Relaxed structures from a DFT study of Sn on Zn's site near the interface of amorphous Al2O3 on amorphous InGaZn4O7

They can include metastable forms and reference structures, such as a clean host or a free molecule. Learned potentials proposed many of the starting structures, and made any amorphous part.

A periodic cell (Al52Ga11In11O155SnZn43, charge +2), relaxed in r2SCAN:
273
Lattice="11 0 0 0 11 0 0 0 25.5228" pbc="T T T"
Al 3.64 1.357 0.036
Zn 3.559 4.403 0.09
O 8.574 7.724 0.142
O 5.564 3.933 0.213
Zn 5.06 8.57 0.348
Al 10.786 4.505 0.356
Zn 2.228 6.972 0.395
Ga 6.625 0.442 0.478
Zn 10.514 7.936 0.46
O 7.066 9.718 0.556
In 7.522 5.864 0.679
O 3.201 8.814 0.782
Sn 8.6 2.524 1.202
O 5.969 7.213 1.445
O 2.961 5.608 1.464
O 3.982 1.885 1.692
O 10.236 1.657 1.895
O 6.965 1.448 1.991
O 7.71 4.027 2.149
O 10.859 4.456 2.14
O 0.839 7.643 2.065
In 7.742 8.465 2.133
In 5.582 3.234 2.333
Zn 4.418 6.552 2.439
O 8.575 6.561 2.514
Zn 1.316 5.743 2.617
Zn 2.358 8.962 2.627
Zn 10.742 10.94 2.781
O 9.549 9.392 2.905
O 1.664 10.752 2.897
Ga 3.032 0.997 3.047
Zn 0.323 2.807 3.221
O 4.79 4.904 3.387
Zn 10.54 7.795 3.606
O 3.769 7.976 3.625
O 6.943 9.683 3.597
In 8.943 4.911 3.737
O 4.415 0.074 3.814
O 2.165 2.492 3.789
Zn 6.346 0.689 3.869
O 5.718 2.541 4.334
Zn 5.278 8.998 4.443
O 1.906 5.548 4.474
Ga 8.649 10.074 4.567
O 10.284 0.224 4.744
O 10.184 3.424 4.733
In 3.306 3.931 4.777
Zn 5.707 5.771 4.887
O 0.917 8.443 4.894
O 9.987 6.357 4.999
Zn 2.596 7.393 5.108
O 7.56 5.108 5.335
O 7.699 0.466 5.372
Zn 0.917 10.357 5.39
O 6.303 7.447 5.539
Zn 4.285 0.534 5.71
O 8.931 8.66 5.696
In 0.351 4.877 5.802
Zn 9.437 1.599 5.937
Ga 8.067 6.957 5.947
O 4.659 4.637 6.127
O 2.437 0.276 6.178
In 6.481 3.259 6.207
O 5.091 9.806 6.192
O 1.858 3.63 6.645
In 10.697 7.965 6.673
O 3.267 7.787 6.856
Zn 6.658 10.847 6.927
O 5.393 1.5 7.006
Zn 1.568 1.687 7.068
O 8.221 2.494 7.164
Zn 5.357 8.23 7.287
O 0.729 9.583 7.413
Zn 2.806 9.643 7.442
O 0.582 6.197 7.457
O 10.735 1.526 7.573
O 8.789 7.012 7.719
Zn 4.713 5.135 8.017
O 6.278 4.064 8.227
Zn 2.375 6.818 8.236
O 6.759 9.628 8.419
Ga 2.009 3.871 8.533
O 5.625 6.789 8.525
Zn 4.277 1.216 8.578
Zn 9.744 2.903 8.554
Zn 0.058 10.904 8.662
Zn 7.038 2.388 8.823
O 2.593 2.149 8.872
Zn 7.317 5.651 8.893
O 3.862 10.334 8.919
Zn 10.27 5.749 8.995
O 3.137 5.164 9.134
In 8.345 8.565 9.243
O 8.816 4.504 9.336
O 0.422 4.025 9.411
O 9.549 10.187 9.697
O 2.335 7.785 9.836
O 5.729 1.405 9.93
O 8.605 2.07 10.08
Zn 5.705 10.252 10.083
O 1.186 0.001 10.258
O 10.433 7.192 10.259
O 7.538 7.073 10.435
Zn 5.529 7.289 10.398
In 2.861 9.634 10.7
Ga 8.586 0.403 10.839
In 2.17 1.72 10.983
Ga 8.447 3.699 11.12
Ga 1.082 7.295 11.062
Zn 3.477 5.123 11.247
O 4.778 8.855 11.24
O 6.62 3.922 11.328
O 7.238 10.302 11.299
Ga 5.429 2.489 11.386
Zn 0.438 4.409 11.389
Zn 10.812 10.018 11.438
O 3.725 3.202 11.491
O 3.52 0.337 11.802
O 9.634 4.956 11.834
Zn 8.991 6.952 11.76
O 4.953 6.151 11.939
O 1.715 5.793 12.035
O 1.214 8.838 12.056
O 9.783 0.439 12.216
O 0.743 2.673 12.164
O 9.422 8.653 12.65
Zn 6.477 5.309 12.768
O 8.463 2.656 12.872
Zn 4.742 7.851 12.979
Zn 7.76 9.574 13.019
O 5.661 1.623 13.109
Ga 10.197 2.007 13.152
Al 4.146 0.531 13.411
O 8.013 6.226 13.603
Zn 0.026 8.579 13.702
Zn 9.679 5.281 13.795
O 3.021 7.525 13.875
Al 2.015 6.07 14.024
Ga 7.123 2.426 14.104
Zn 1.596 2.676 14.144
Zn 4.323 3.266 14.052
O 6.349 8.303 14.1
O 2.731 4.425 14.22
O 0.23 6.657 14.228
O 3.222 1.661 14.29
O 6.191 4.072 14.325
O 4.237 9.973 14.317
O 0.229 1.245 14.422
O 10.514 3.712 14.387
O 7.214 10.621 14.592
O 1.249 9.611 14.849
Al 2.87 8.911 14.94
Al 7.579 7.298 14.969
Al 5.793 9.739 15.238
Al 0.38 10.99 15.558
O 7.802 1.878 15.752
O 9.053 7.81 15.835
Al 8.137 0.169 15.957
O 4.359 5.684 16.014
O 1.833 6 15.994
O 9.723 10.411 15.951
O 4.594 3.238 16.148
Al 10.747 3.75 16.106
Al 2.967 4.425 16.14
Al 5.899 4.756 16.054
Al 0.189 6.689 16.056
O 6.857 6.344 16.247
O 1.488 3.249 16.254
O 5.321 0.142 16.537
O 10.097 5.396 16.585
O 3.199 8.399 16.59
O 6.354 8.871 16.692
O 7.384 4.124 16.991
Al 9.739 8.95 16.956
O 0.906 0.51 17.077
Al 4.831 1.766 17.083
O 0.334 8.169 17.073
O 9.851 2.831 17.245
Al 3.509 6.479 17.401
Al 1.605 1.987 17.518
Al 7.956 2.503 17.521
Al 8.521 5.366 17.518
O 7.731 10.998 17.709
Al 6.418 7.437 17.799
Al 1.929 8.628 17.816
O 3.278 1.533 17.928
O 3.071 4.705 17.935
Al 6.069 10.22 17.947
O 6.157 2.297 18.205
O 5.017 6.542 18.451
O 7.771 6.579 18.591
O 2.418 7.174 18.63
O 9.469 9.396 18.663
O 2.218 10.003 18.845
O 1.086 2.915 18.933
O 8.778 1.875 19.107
Al 10.187 3.053 19.093
O 9.164 4.551 19.088
O 5.985 8.808 19.079
Al 8.927 0.108 19.213
Al 3.306 0.335 19.227
O 5.063 0.107 19.298
Al 2.49 4.147 19.472
Al 5.74 3.062 19.715
Al 9.995 8.45 20.042
O 3.939 3.073 20.126
O 6.447 4.655 20.078
O 1.128 5.261 20.098
Al 8.175 5.583 20.146
Al 5.178 5.893 20.081
O 0.72 8.368 20.151
O 10.674 0.217 20.254
Al 2.012 6.931 20.333
Al 1.177 10.107 20.396
O 9.341 6.94 20.485
O 7.746 10.765 20.546
Al 5.023 8.606 20.551
O 3.56 5.544 20.664
Al 6.084 0.294 20.79
O 2.425 0.423 20.779
O 10.525 3.004 20.963
O 3.299 8.295 20.991
O 5.922 2.019 21.154
O 5.834 7.125 21.199
Al 0.547 4.341 21.451
Al 10.733 1.389 21.635
O 9.537 9.151 21.634
O 5.291 9.956 21.641
Al 4.277 2.59 21.849
O 2.147 3.72 22.094
O 8.374 5.503 22.066
O 1.819 6.605 22.167
Al 9.025 7.251 22.195
Al 8.391 10.42 22.202
O 0.98 10.013 22.334
O 9.218 1.097 22.49
Al 3.269 5.306 22.517
Al 2.375 0.251 22.555
O 3.957 1.11 22.776
O 4.703 4.056 22.829
Al 2.959 8.029 22.755
O 6.832 0.252 23.017
O 1.028 1.517 23.022
O 10.754 4.768 23.027
O 7.627 7.937 22.976
Al 5.97 7.207 23.067
O 4.203 6.794 23.206
O 10.423 7.473 23.298
Al 10.619 9.284 23.313
Al 7.84 1.638 23.416
O 7.511 3.355 23.411
Al 8.944 4.506 23.365
Al 5.072 10.527 23.363
O 3.28 9.787 23.473
Al 0.799 6.34 23.681
Al 1.675 3.261 23.811
O 8.981 9.926 23.877
Al 6.012 4.224 24.011
O 2.248 5.08 24.132
O 5.763 8.842 24.101
O 6.59 5.868 24.214
O 1.89 7.86 24.253
Al 7.715 8.87 24.532
O 3.086 2.76 24.752
Al 2.163 9.557 24.999
O 0.311 9.684 25.028
O 5.063 0.412 25.067
Zn 0.511 1.022 25.081
O 0.419 3.031 25.129
O 8.047 1.424 25.174
O 9.054 4.37 25.296
O 2.26 0.294 25.447
O 0.262 6.117 25.428

A periodic cell (Al52Ga11In11O155SnZn43, charge -1, net moment 1 μB), relaxed in r2SCAN:
273
Lattice="11 0 0 0 11 0 0 0 25.5228" pbc="T T T"
Zn 3.499 4.395 0.008
O 5.409 3.793 0.109
Zn 0.685 1.376 0.166
O 8.543 7.765 0.159
Al 10.671 4.582 0.35
Zn 2.187 6.979 0.409
Zn 5.069 8.616 0.384
Ga 6.554 0.476 0.505
Zn 10.499 7.889 0.484
O 7.005 9.737 0.578
In 7.521 5.877 0.655
O 3.194 8.838 0.769
Sn 8.636 2.426 1.447
O 2.996 5.604 1.418
O 5.996 7.233 1.459
O 3.901 1.818 1.673
O 10.883 1.388 1.875
O 6.808 1.426 2.066
O 7.444 4.222 2.079
O 10.897 4.475 2.127
O 0.901 7.585 2.084
In 7.77 8.47 2.143
In 5.512 3.24 2.301
Zn 4.453 6.513 2.408
O 8.781 6.628 2.537
Zn 1.383 5.67 2.62
Zn 2.411 8.849 2.645
Zn 10.855 10.782 2.844
O 9.579 9.344 2.975
Ga 3.075 0.934 3.103
Zn 0.378 2.758 3.187
O 1.793 10.589 3.159
O 4.735 4.888 3.403
Zn 10.504 7.646 3.541
In 8.906 4.841 3.639
O 3.83 7.903 3.655
O 6.997 9.63 3.655
O 4.491 0.008 3.825
Zn 6.376 0.681 3.882
O 2.212 2.418 3.861
O 5.562 2.523 4.384
Zn 5.294 8.996 4.445
O 1.909 5.481 4.498
Ga 8.705 10.029 4.63
O 10.183 3.369 4.675
O 10.334 0.147 4.821
In 3.353 3.865 4.813
Zn 5.711 5.762 4.858
O 0.927 8.356 4.862
O 9.917 6.321 5.06
Zn 2.612 7.302 5.105
O 7.545 5.032 5.274
Zn 1.077 10.308 5.274
O 7.723 0.462 5.368
O 6.364 7.406 5.551
Zn 4.361 0.569 5.701
In 0.323 4.822 5.797
Zn 9.482 1.601 5.903
Ga 8.135 6.88 5.926
O 8.92 8.675 5.866
O 2.516 0.271 6.199
In 6.495 3.267 6.19
O 4.678 4.663 6.154
O 5.1 9.785 6.223
In 10.771 7.972 6.624
O 1.873 3.6 6.668
O 3.307 7.74 6.848
Zn 6.697 10.811 6.92
Zn 1.57 1.664 7.03
O 5.463 1.483 7.056
O 8.254 2.498 7.146
Zn 5.389 8.157 7.239
O 0.836 9.538 7.437
Zn 2.908 9.626 7.398
O 0.605 6.194 7.458
O 10.757 1.506 7.595
O 8.732 6.869 7.75
Zn 4.723 5.123 8.031
O 6.296 4.048 8.244
Zn 2.381 6.815 8.237
O 6.798 9.638 8.444
Zn 9.747 2.899 8.531
Ga 2.014 3.858 8.532
Zn 4.281 1.206 8.57
O 5.625 6.78 8.551
Zn 0.086 10.857 8.626
Zn 7.038 2.341 8.776
O 2.621 2.149 8.917
Zn 7.34 5.641 8.852
Zn 10.28 5.737 8.945
O 3.9 10.323 8.938
In 8.388 8.511 9.141
O 3.148 5.143 9.166
O 0.439 4.015 9.435
O 8.833 4.489 9.362
O 9.56 10.15 9.699
O 5.724 1.411 9.94
O 2.396 7.745 9.872
O 8.604 2.054 10.073
Zn 5.731 10.243 10.072
O 10.457 7.161 10.258
O 1.198 10.989 10.254
O 7.553 7.1 10.44
Zn 5.553 7.306 10.403
In 2.876 9.633 10.685
Ga 8.593 0.383 10.816
In 2.168 1.724 10.981
Ga 8.456 3.695 11.099
Ga 1.101 7.28 11.057
Zn 3.487 5.132 11.218
O 4.79 8.864 11.262
Ga 5.447 2.488 11.385
O 6.635 3.918 11.356
Zn 0.433 4.418 11.381
Zn 10.821 10.003 11.395
O 7.202 10.385 11.357
O 3.751 3.214 11.596
Zn 9.006 6.959 11.732
O 3.496 0.336 11.823
O 9.631 4.956 11.853
O 4.957 6.156 11.95
O 1.72 5.791 12.065
O 1.21 8.827 12.052
O 9.801 0.426 12.196
O 0.746 2.678 12.175
O 9.409 8.646 12.668
Zn 6.493 5.322 12.758
O 8.471 2.654 12.885
Zn 4.739 7.854 12.976
Zn 7.753 9.583 13.014
O 5.655 1.627 13.127
Ga 10.196 1.993 13.125
Al 4.135 0.552 13.419
O 8.009 6.236 13.622
Zn 0.026 8.595 13.687
Zn 9.678 5.299 13.796
O 3.019 7.542 13.884
Zn 4.297 3.295 13.966
Al 2.012 6.085 14.016
Ga 7.116 2.437 14.101
Zn 1.58 2.696 14.145
O 6.337 8.32 14.105
O 2.717 4.442 14.237
O 0.235 6.683 14.248
O 3.207 1.679 14.303
O 6.178 4.082 14.317
O 4.231 9.997 14.325
O 0.201 1.269 14.433
O 10.539 3.749 14.394
O 7.213 10.629 14.602
O 1.244 9.641 14.833
Al 2.864 8.939 14.932
Al 7.567 7.317 14.969
Al 5.786 9.758 15.241
Al 0.369 0.008 15.554
O 7.794 1.891 15.755
O 9.021 7.835 15.855
Al 8.128 0.184 15.964
Al 5.887 4.77 16.035
O 4.351 5.699 16.005
O 1.845 6.024 16.013
O 9.716 10.429 15.951
O 4.583 3.252 16.135
Al 10.756 3.78 16.11
Al 2.979 4.42 16.138
Al 0.206 6.71 16.069
O 6.833 6.365 16.239
O 1.49 3.26 16.262
O 5.316 0.163 16.541
O 10.102 5.428 16.595
O 3.186 8.442 16.583
O 6.333 8.894 16.693
O 7.383 4.15 16.965
Al 9.727 8.972 16.961
O 0.898 0.53 17.069
Al 4.819 1.785 17.076
O 0.329 8.205 17.062
O 9.844 2.862 17.233
Al 3.478 6.489 17.385
Al 1.606 1.999 17.529
Al 7.947 2.534 17.51
Al 8.511 5.394 17.511
O 7.726 0.003 17.709
Al 6.397 7.46 17.79
Al 1.923 8.674 17.815
O 3.275 1.533 17.931
O 3.069 4.713 17.932
Al 6.062 10.247 17.963
O 6.15 2.323 18.185
O 4.993 6.571 18.43
O 7.752 6.605 18.578
O 2.394 7.204 18.604
O 9.471 9.426 18.663
O 2.204 10.043 18.846
O 1.076 2.932 18.929
O 8.765 1.897 19.081
Al 10.173 3.078 19.084
O 9.139 4.575 19.069
O 5.982 8.824 19.072
Al 8.923 0.135 19.222
O 5.072 0.13 19.321
Al 3.313 0.353 19.258
Al 2.492 4.179 19.488
Al 5.721 3.074 19.702
O 6.427 4.67 20.035
O 1.101 5.306 20.034
O 3.923 3.069 20.098
Al 8.16 5.616 20.14
Al 5.168 5.913 20.059
Al 9.987 8.488 20.052
O 0.713 8.414 20.151
O 10.656 0.256 20.26
Al 1.994 6.963 20.309
Al 1.162 10.148 20.428
O 9.345 6.965 20.459
Al 5.027 8.617 20.547
O 7.743 10.798 20.539
O 3.545 5.55 20.61
O 2.436 0.41 20.807
Al 6.092 0.319 20.854
O 10.483 3.046 20.924
O 3.3 8.305 20.949
O 5.902 2.049 21.138
O 5.846 7.133 21.171
Al 0.517 4.389 21.392
O 9.489 9.17 21.625
O 5.286 9.952 21.642
Al 10.71 1.447 21.651
Al 4.255 2.597 21.832
O 2.129 3.773 22.001
O 8.328 5.547 22.019
O 1.808 6.632 22.115
Al 9.011 7.292 22.177
Al 8.396 10.475 22.209
O 0.922 10.064 22.375
O 9.195 1.136 22.502
Al 3.25 5.314 22.478
Al 2.318 0.31 22.61
Al 2.965 8.04 22.725
O 3.943 1.131 22.775
O 4.676 4.061 22.787
O 1.031 1.624 22.901
O 10.742 4.825 22.941
O 6.808 0.296 22.963
O 7.615 7.922 23.006
O 4.197 6.796 23.128
Al 5.958 7.198 23.071
Al 8.92 4.588 23.343
O 10.418 7.487 23.258
O 7.512 3.385 23.384
Al 10.601 9.295 23.395
O 3.259 9.789 23.436
Al 5.039 10.52 23.364
Al 7.835 1.663 23.49
Al 1.587 3.274 23.728
Al 0.802 6.356 23.65
O 8.949 9.949 23.883
Al 5.982 4.201 23.996
O 2.239 5.079 24.054
O 5.741 8.847 24.097
O 6.491 5.862 24.217
O 1.942 7.827 24.213
Al 7.681 8.892 24.548
O 2.935 2.729 24.746
O 5.011 0.38 25.049
O 0.332 3.173 25.047
Al 2.116 9.524 24.977
O 9.033 4.721 25.14
O 0.292 9.485 25.092
O 7.901 1.481 25.233
O 2.206 0.286 25.318
O 0.309 6.147 25.409
Al 3.604 1.349 25.514

A periodic cell (Al52Ga11In11O155SnZn43, charge +2), relaxed in r2SCAN:
273
Lattice="11 0 0 0 11 0 0 0 25.5228" pbc="T T T"
O 5.535 4.106 0.037
O 8.425 7.747 0.002
O 2.322 0.28 0.079
Al 3.636 1.455 0.091
Zn 3.558 4.447 0.068
Zn 4.963 8.39 0.275
Ga 6.74 0.628 0.575
In 7.134 5.545 0.607
O 7.171 9.867 0.552
Zn 1.893 7.062 0.674
Sn 9.454 2.933 0.785
O 3.151 8.747 0.901
Al 10.132 5.895 1.218
O 5.905 7.131 1.421
O 2.845 5.593 1.458
O 3.98 2.012 1.738
O 10.338 1.498 1.911
O 7.818 3.723 1.873
In 7.792 8.347 1.95
O 10.542 4.32 2.037
O 8.613 6.297 2.173
O 6.74 1.206 2.283
O 0.355 6.84 2.27
Zn 10.847 10.709 2.335
Zn 4.363 6.364 2.421
In 5.819 2.998 2.725
Zn 1.369 5.151 2.671
Zn 3.188 9.298 2.797
O 9.639 9.284 2.816
Ga 3.048 1.095 3.033
O 1.701 10.646 2.973
O 4.728 4.697 3.313
Zn 0.07 2.106 3.633
In 8.839 4.57 3.623
O 7.079 9.275 3.639
O 4.266 10.757 3.581
Zn 6.224 0.074 3.71
O 1.979 2.391 3.823
Zn 10.602 7.729 3.759
O 3.945 7.754 3.751
Ga 8.795 10.093 4.407
O 7.093 3.929 4.537
O 1.883 5.392 4.537
O 10.369 0.315 4.635
O 4.818 2.192 4.596
Zn 5.563 8.464 4.664
In 3.274 3.724 4.842
Zn 5.807 5.433 4.774
O 10.126 3.302 4.863
Zn 1.098 10.356 4.932
O 9.656 6.109 4.987
O 0.965 8.368 5.007
Zn 2.618 7.234 5.112
O 7.668 0.359 5.206
O 6.637 6.973 5.412
Zn 4.339 0.416 5.592
O 9.203 8.743 5.603
In 0.286 4.799 5.812
Zn 9.361 1.544 5.946
Ga 8.33 7.134 5.935
O 2.454 0.176 6.095
O 4.633 4.615 6.125
O 5.268 9.688 6.093
In 6.267 2.997 6.246
O 1.815 3.524 6.663
In 10.843 8.073 6.841
O 3.243 7.774 6.875
Zn 6.78 10.788 6.888
Zn 1.538 1.573 6.994
O 5.415 1.27 7.113
O 8.103 2.301 7.202
O 0.589 6.165 7.413
Zn 2.669 9.618 7.387
O 10.708 1.521 7.564
O 8.939 7.173 7.718
Zn 5.151 8.537 7.69
O 0.772 9.586 7.722
Zn 4.726 5.204 7.945
O 6.249 4.029 8.208
Zn 2.398 6.754 8.253
Zn 9.678 2.882 8.514
Ga 2.025 3.771 8.527
O 5.611 6.841 8.539
O 6.788 9.671 8.49
Zn 4.237 1.058 8.61
Zn 0.036 0.007 8.758
O 3.925 10.113 8.825
O 2.586 2.038 8.875
Zn 6.978 2.334 8.852
Zn 7.245 5.605 8.944
Zn 10.299 5.737 8.983
O 3.152 5.088 9.104
O 8.814 4.517 9.269
In 8.379 8.58 9.29
O 0.435 4.004 9.402
O 9.542 10.223 9.762
O 2.412 7.681 9.89
O 5.683 1.374 9.973
O 8.592 2.086 10.092
O 10.448 7.19 10.248
Zn 5.756 10.293 10.215
O 1.223 0 10.314
O 7.549 7.055 10.427
Zn 5.535 7.276 10.432
In 2.873 9.592 10.677
Ga 8.604 0.444 10.905
In 2.192 1.718 11.031
Ga 8.447 3.708 11.108
Ga 1.087 7.281 11.072
Zn 3.464 5.144 11.208
O 6.617 3.949 11.292
O 4.806 8.864 11.257
Ga 5.42 2.515 11.392
Zn 0.445 4.401 11.364
O 7.264 10.354 11.397
O 3.719 3.221 11.494
Zn 10.828 10.032 11.467
O 3.576 0.311 11.764
O 9.635 4.96 11.805
Zn 9.004 6.96 11.758
O 1.706 5.782 12.046
O 4.939 6.156 11.954
O 1.231 8.831 12.046
O 0.75 2.688 12.18
O 9.821 0.466 12.256
O 9.443 8.665 12.64
Zn 6.475 5.322 12.763
O 8.451 2.665 12.855
Zn 4.749 7.861 13.005
O 5.664 1.652 13.109
Zn 7.805 9.587 13.08
Ga 10.198 2.05 13.179
Al 4.164 0.535 13.391
O 8.012 6.254 13.582
Zn 0.045 8.6 13.703
Zn 9.679 5.309 13.774
O 3.013 7.548 13.868
Zn 4.319 3.284 14.05
Al 2.007 6.087 14.014
Ga 7.122 2.458 14.104
O 6.361 8.338 14.107
O 3.215 1.671 14.233
Zn 1.601 2.702 14.153
O 2.729 4.444 14.216
O 0.215 6.677 14.204
O 6.191 4.104 14.318
O 4.245 9.99 14.321
O 10.476 3.733 14.383
O 0.23 1.291 14.451
O 7.217 10.666 14.603
O 1.254 9.648 14.846
Al 2.871 8.932 14.94
Al 7.586 7.317 14.961
Al 5.802 9.779 15.247
Al 0.38 0.022 15.567
O 7.796 1.93 15.752
O 9.071 7.833 15.807
O 9.715 10.443 15.931
Al 8.142 0.227 15.961
Al 5.891 4.796 16.048
O 4.349 5.722 15.993
O 1.809 6.029 15.966
Al 0.165 6.722 16.036
O 4.588 3.274 16.127
Al 10.725 3.778 16.103
Al 2.952 4.468 16.126
O 1.471 3.285 16.241
O 6.845 6.385 16.234
O 5.321 0.187 16.536
O 10.081 5.427 16.572
O 3.193 8.41 16.585
O 6.391 8.926 16.698
Al 9.733 8.986 16.936
O 7.37 4.165 16.995
O 0.881 0.552 17.091
Al 4.832 1.817 17.081
O 0.326 8.199 17.06
O 9.829 2.873 17.253
Al 3.517 6.522 17.389
Al 1.586 2.032 17.516
Al 7.933 2.542 17.539
Al 8.512 5.402 17.521
O 7.728 0.094 17.711
Al 6.412 7.487 17.801
Al 1.918 8.642 17.821
O 3.268 1.587 17.898
O 3.056 4.755 17.911
Al 6.081 10.274 17.948
O 6.129 2.367 18.223
O 5.02 6.573 18.432
O 7.765 6.63 18.573
O 2.433 7.202 18.631
O 9.451 9.474 18.627
O 2.252 10.047 18.794
O 1.067 2.983 18.913
O 8.762 1.947 19.132
Al 10.173 3.119 19.101
O 9.16 4.622 19.095
O 5.962 8.863 19.075
Al 8.925 0.181 19.223
Al 3.325 0.382 19.177
O 5.071 0.159 19.276
Al 2.453 4.212 19.441
Al 5.697 3.146 19.732
Al 10.005 8.534 19.992
O 3.884 3.164 20.099
O 6.426 4.733 20.102
O 1.119 5.321 20.106
Al 5.149 5.971 20.086
O 0.726 8.428 20.061
O 10.706 0.287 20.222
Al 8.171 5.662 20.15
Al 2.033 6.985 20.342
Al 1.222 10.165 20.333
O 9.289 7.068 20.457
O 7.719 10.845 20.545
Al 5.013 8.718 20.569
O 2.483 0.487 20.727
O 3.529 5.636 20.676
Al 6.059 0.39 20.773
O 10.521 3.074 20.957
O 3.291 8.392 20.996
O 5.834 2.088 21.158
O 5.808 7.215 21.176
Al 0.549 4.397 21.462
Al 10.722 1.456 21.612
O 9.568 9.294 21.567
O 5.298 10.07 21.68
Al 4.142 2.668 21.834
O 2.118 3.757 22.149
O 8.423 5.619 22.066
O 1.797 6.698 22.18
Al 8.977 7.373 22.164
O 1.109 9.97 22.213
Al 8.348 10.487 22.207
Al 2.409 0.294 22.502
O 9.228 1.125 22.485
Al 3.222 5.38 22.55
O 3.932 1.201 22.816
O 4.634 4.119 22.78
Al 2.924 8.123 22.772
O 1.035 1.469 22.928
O 7.572 8.161 22.859
O 10.8 4.832 23.046
Al 5.944 7.308 23.019
O 6.886 0.323 23.119
Al 10.661 9.42 23.085
O 4.176 6.884 23.199
O 10.43 7.607 23.225
O 7.593 3.436 23.402
Al 8.982 4.678 23.428
Al 5.088 10.684 23.43
Al 7.942 1.705 23.543
O 3.301 9.874 23.52
Al 0.808 6.416 23.717
Al 6.022 4.295 23.836
Al 1.454 3.382 23.895
O 9.043 9.951 23.86
O 6.577 5.95 24.028
O 5.733 8.913 24.147
O 2.152 5.152 24.177
O 1.923 7.919 24.318
Al 7.623 9.027 24.496
O 10.972 2.743 24.929
O 2.822 2.801 24.875
O 0.37 9.841 24.876
Zn 0.555 0.902 24.954
Al 2.235 9.585 25.043
O 5.132 0.6 25.105
O 8.16 1.63 25.306
O 9.041 4.813 25.264
Zn 10.239 8.278 25.3
O 0.107 6.482 25.4
